Computed values

Formula  Space group  Case  Functional  Remark  Result
HCOOH + O → HCOO + OH reaction with all species adsorbed on Ru(10-11)  -  -  harmonic transition-state theory on r2SCAN+rVV10//rev-vdW-DF2  the same calculation in rev-vdW-DF2 missed its lab check on barriers  base-10 logarithm of the per-site forward rate constant in s⁻¹ at 200 °C and unit coverages 12.6; base-10 logarithm of the per-site forward rate constant in s⁻¹ at 300 °C and unit coverages 12.9; base-10 logarithm of the per-site forward rate constant in s⁻¹ at 400 °C and unit coverages 13.0; log10(k_rev/s⁻¹) at 300 °C, per site at unit coverages 7.7
gold  Fm-3m, No. 225  freestanding 0.24-nm-thick (111)-oriented thin film, 1-atom-thick layer  PBEsol on rescaled r2SCAN geometries  not checked against measurements  per-atom excess energy E_exc vs. bulk (0 K) 0.686 eV/atom; excess energy per unit nominal surface area at 0 K 0.76 J/m^2
wurtzite Al0.67Sc0.33N with 4.17% Zn and 4.17% Si on the cation sublattice  -  unstressed single-domain crystal, disorder represented by a single Al28Sc16Si2Zn2N48 quasirandom cell  DFT (r2SCAN)  not checked against measurements  elastic constant C11 305 GPa; elastic constant C12 144 GPa; elastic constant C13 130 GPa; elastic constant C33 213 GPa; elastic constant C44 97 GPa
N-doped Pca2₁ ZrO2 with N substituting on 3.12% of the anion sublattice and compensating O vacancies on 1.56% of O sites  -  (111) film under +2% biaxial epitaxial strain, Zr32O61N2 cell  r2SCAN+rVV10  not checked against measurements  a lattice parameter 5.311 Å; b-axis lattice parameter 5.110 Å; cell parameter c 5.126 Å
(Y, Nb) co-doped monoclinic ZrO2 (P21/c) with 6.25% Y and 6.25% Nb on the cation sites  -  epitaxially strained to the (001) plane of the polar phase at +2% biaxial strain, in its own lowest-energy orientation, single Zr28Y2Nb2O64 SQS  r2SCAN+rVV10  -  volume per cation 35.40 Å3; σ∥ (mean in-plane stress, tensile positive) 0.0 GPa
indium gallium zinc oxide  R3m, No. 160  Cr_In defect, RTA solution at 300 K, ordered approximant, uncharged defects at 1 x 10^20/cm3, 3 unpaired e⁻ per defect  r2SCAN + T-matrix and Boltzmann transport  this method missed its lab check; leaves out scattering by the defect's spin or reorientation; the real, disordered material conducts heat much less well  frequency at which the cumulative κL reaches 50% of its total 1.7 THz; cutoff phonon mean free path for 50% accumulation of κ_lat 200 nm
Cl on S's site with added H near the interface of amorphous HfO2 on monolayer MoS2  -  located in the single layer of MoS2, 1.3 Å off interface #1  HSE06+D3(BJ)  one site in one model; not checked against measurements  passivation reaction energy (negative if exothermic) exchanging atoms with H2 molecules (Fermi level at mid-gap of monolayer MoS2) -1.47 eV
β-Ga2O3  C2/m  interstitial C, charge +3, spin 1/2, about Cs symmetry, nucleus: O with 1 C at 1.35 Å and 1 Ga at 1.96 Å, 1.35 Å from the atom with the most spin  hybrid DFT (HSE06)  this charge is never the stable one  ¹⁷O A-tensor eigenvalue of smallest magnitude -36.8 MHz; ¹⁷O HFC principal value Aii (second largest in magnitude) -37.6 MHz; ¹⁷O HFC principal value Aii (greatest in magnitude) -72.1 MHz; core contribution to the ¹⁷O Fermi contact term 6.94 MHz
TiN(111) terminated by a full O overlayer where the next N plane would sit, with one H per three O  -  trichloro(cyclopentadienyl)hafnium adsorbed, lateral cell area: 0.93 nm²  transition-state theory on optB88-vdW//r2SCAN+rVV10  not checked against measurements  Arrhenius activation energy Ea,des for desorption of the intact molecule, T = 250 °C 0.90 eV; log10 of the rate coefficient for molecular desorption in s⁻¹ at 150 °C 7.0; log10 of the rate coefficient for molecular desorption in s⁻¹ at 250 °C 9.1; log10 of the rate coefficient for molecular desorption in s⁻¹ at 350 °C 10.5; log10 of the rate coefficient for molecular desorption in s⁻¹ at 450 °C 11.5
wurtzite Al0.67Sc0.33N with Ga on 16.7% of the cation sites  -  (0001) film at +1% biaxial strain, one quasi-random Al24Sc16Ga8N48 cell  DFT (LDA)  not checked against measurements  longitudinal sound velocity v33^D 7.92 km/s
P42/nmc-phase HfO2 (tetragonal)  -  in-plane cell vectors of the polar phase's (001) plane scaled by -2% biaxial strain, own orientation of lowest energy  HSE06 on r2SCAN+rVV10 geometries  not checked against measurements  calculated band-gap energy 6.22 eV
bare Si(100) p(2×2) surface with tilted dimers  -  intact adsorbed AlMe2(OiPr), coverage 0.85 × 10¹⁴ cm⁻²  r2SCAN on r2SCAN+rVV10 geometries  at best metastable, as a reacted form is lower  ΔE_vac (adsorbate-covered minus adsorbate-free surface) -0.49 eV